InRhMg (P4<sub>2</sub>/mmc); r2SCAN; bulk resistivity times mean free path along the axis where the product is largest 24.4 ×10⁻¹⁶ Ω m²
VUKCl<sub>6</sub> (P-31c); r2SCAN+U+rVV10; μ_U 2.71 Bohr magnetons; μ_V 2.51 Bohr magnetons
Pd<sub>4</sub>Ca<sub>3</sub>P<sub>4</sub> (Immm); r2SCAN; interband imaginary permittivity ε″ at 0.5 eV 41; interband imaginary permittivity ε″ at 0.75 eV 31; interband imaginary permittivity ε″ at 1 eV 15; interband imaginary permittivity ε″ at 1.25 eV 11; interband imaginary permittivity ε″ at 1.5 eV 9.4; interband imaginary permittivity ε″ at 2 eV 9.3
CrGe (Amm2); r2SCAN; density of states at the Fermi energy 0.55 per eV per atom
In<sub>5</sub>YLa<sub>4</sub> (P4/mmm); r2SCAN; cell volume per atom 30.1 Å^3/atom
Pd<sub>3</sub>S (I-4); r2SCAN; spectral width of the hyperbolic regime 0.00 eV; average imaginary part of the interband relative permittivity (800–2500 nm) 47
NiMgRb<sub>2</sub>H<sub>6</sub> (P-3m1); r2SCAN; hole effective mass in the ab plane 2.3 m_0; hole effective mass along the c axis 4.8 m_0
RuPdO<sub>4</sub> (P2<sub>1</sub>/c); r2SCAN shifted to the HSE06 gap; computed excess of the optical onset over the energy gap 0.05 eV; photon energy at which the direct absorption coefficient reaches 10 μm⁻¹ 1.04 eV; α<sub>dir</sub>(589 nm) 48 per μm; ideal solar cell efficiency for a 0.5 μm thick absorber with direct absorption only 23.4 %
WTa<sub>2</sub>Se<sub>6</sub> (C2/m); r2SCAN+rVV10; orbital-resolved DOS at E<sub>F</sub> for Ta 5d (eV⁻¹ per Ta atom) 0.39; orbital-resolved DOS at E<sub>F</sub> for W 5d (eV⁻¹ per W atom) 0.63; orbital-resolved DOS at E<sub>F</sub> for Se 4p (eV⁻¹ per Se atom) 0.17
Ca2Ag2Ga (Immm); r2SCAN; CIE L* 87; a* value -2; CIE b* 6; CIE 1976 a,b chroma 7
Al<sub>2</sub>Cu<sub>4</sub>Sr (I4/mcm); r2SCAN; visible transmittance T<sub>vis</sub> at a film thickness of 10 nm 41 %; spectral width of the hyperbolic regime 0.00 eV; average imaginary part of the interband relative permittivity (800–2500 nm) 31
C6H13ClN2 (Cmc21); r2SCAN+rVV10; conduction-band effective mass along a 1.1 m_0; electron effective mass m<sub>e</sub>* along the c direction 1.6 m_0; electron effective mass along the b axis 1.8 m_0
HgMg<sub>4</sub>S<sub>5</sub> (R3m); HSE06; computed energy band gap 2.28 eV
PuBaLiBr<sub>6</sub> (P-31c); r2SCAN+U; E<sub>hull</sub> 33 meV/atom; mass density 4.50 g/cm³
Cu<sub>4</sub>Pd<sub>5</sub>Mn (P4/mmm); r2SCAN; magnetic moment per atom 0.00 μB per atom
Ba3Mg2In4 (C2/m); r2SCAN; spectral width of the hyperbolic regime 0.00 eV; average imaginary part of the interband relative permittivity (800–2500 nm) 26
CuTbSrTe<sub>3</sub> (Cmcm); r2SCAN+rVV10; conduction-band effective mass along a 0.28 m_0; electron effective mass m<sub>e</sub>* along the c direction 0.93 m_0; electron effective mass along the b axis 0.94 m_0
Na2HgGeBr6 (R3); r2SCAN + spin-orbit coupling; band gap E<sub>g</sub> including spin-orbit coupling (r2SCAN) 2.32 eV
Ga<sub>3</sub>La<sub>2</sub>Si (P-6m2); r2SCAN; EFG tensor eigenvalue V<sub>zz</sub> for La 3.95 ×10²¹ V/m²; asymmetry parameter of the electric field gradient at La 0.00; La NQCC (absolute value) 19.7 MHz; max. NQR freq. (La) 4.22 MHz; EFG tensor eigenvalue V<sub>zz</sub> for Si -2.79 ×10²¹ V/m²; asymmetry parameter of the electric field gradient at Si 0.00
PbRbSb (Pnma); r2SCAN+rVV10; E<sub>hull</sub> 0.0 meV/atom; E<sub>coh</sub> 2.66 eV/atom; mass density 5.97 g/cm³; heat of formation with spin-orbit effects included -0.408 eV/atom
Sn<sub>2</sub>In<sub>9</sub>Sr<sub>3</sub> (Immm); r2SCAN; density of states at the Fermi energy 0.39 per eV per atom
Ni<sub>4</sub>Sr<sub>2</sub>GeP<sub>3</sub> (P-4m2); r2SCAN; nearest-neighbour bond length d(Ni–P) 2.34 angstrom; nearest-neighbour bond length d(Ni–Ge) 2.35 angstrom; nearest-neighbour bond length d(Sr–P) 3.11 angstrom
SnIn<sub>5</sub>Ca<sub>2</sub> (Pbam); r2SCAN; n(Sn 5p) per atom summed over filled states 2.9; occupied Sn 5p band centre relative to E<sub>F</sub> -2.47 eV
CuAsF<sub>5</sub> (C2/c); HSE06; magnitude of the largest Cu magnetic moment within atomic spheres 0.81 Bohr magnetons